First-principles data

Within r²SCAN+rVV10, Sn3Ac2Ca3 (space group P6_3/mcm, no. 193) is found to have a ρ of 5.33 g cm⁻³, an energy relative to the most stable decomposition products of 51 meV/atom, an atomization energy per atom of 3.86 eV per atom and a DOS(E_F) of 0.13 per eV per atom.
EuOHBr2 (space group P2_1/m, no. 11) was studied in r²SCAN, where its ρ equals 4.99 g cm⁻³, its energy relative to the most stable decomposition products equals -15 meV/atom, its atomization energy per atom equals 3.89 eV per atom and its DOS(E_F) equals 0.35 per eV per atom.
Within r²SCAN+U, vanadium(III) oxyfluoride (VOF) (space group Pmn2_1, no. 31) is found to have a ρ of 4.33 g cm⁻³ and an energy relative to the most stable decomposition products of -34 meV/atom. When VOF (rutile, P42/mnm) is measured, the density is 4.46 g/cm³ (directly observed density).
FeAgF3 (space group Cmmm, no. 65) was studied in r²SCAN+U, where its ρ equals 5.51 g cm⁻³, its energy relative to the most stable decomposition products equals 181 meV/atom and its DOS(E_F) equals 0.23 per eV per atom.
Within r²SCAN, Na2K8O5 (space group I4/m, no. 87) (no spin) is found to have a ρ of 2.44 g cm⁻³ and an atomization energy per atom of 2.72 eV per atom.
PbK2P4O12 (space group I4/mcm, no. 140) (no spin) was studied in r²SCAN, where its ρ equals 3.66 g cm⁻³ and its atomization energy per atom equals 5.05 eV per atom. As measured, PbK2P4O12 (tetragonal, I-4) has a density of 3.524 g/cm³ (X-ray diffraction).
Within r²SCAN+U, Mn3FeGaCrO8 (space group R3m) is found to have a ρ of 5.09 g cm⁻³ and a DOS(E_F) of 0.05 per eV per atom.
Mn4KP3 (space group P4/mmm, no. 123) was studied in r²SCAN+rVV10, where its ρ equals 3.77 g cm⁻³, its energy relative to the most stable decomposition products equals 9 meV/atom and its atomization energy per atom equals 3.81 eV per atom.
RuCsO2 (space group I-42d, no. 122) was studied in r²SCAN, where its ρ equals 5.93 g cm⁻³, its energy relative to the most stable decomposition products equals 317 meV/atom, its atomization energy per atom equals 4.16 eV per atom and its DOS(E_F) equals 0.27 per eV per atom.
Within r²SCAN, potassium triselenide (K2Se3) (space group P2_12_12, no. 18) (no spin) is found to have a ρ of 3.41 g cm⁻³ and an atomization energy per atom of 2.77 eV per atom. Experimentally, K2Se3 (Cmc21) has a density of 3.31 g/cm³ (directly measured, not X-ray density).
TmAu3 (space group Cmcm) was studied in PBE, where its ρ equals 16.02 g cm⁻³, its energy relative to the most stable decomposition products equals 24 meV/atom and its DOS(E_F) equals 0.39 per eV per atom.
Within r²SCAN, LiMn4Zn4Ge4 (space group Imm2) is found to have a ρ of 6.44 g cm⁻³, an atomization energy per atom of 2.84 eV per atom and a DOS(E_F) of 0.322 per eV per atom.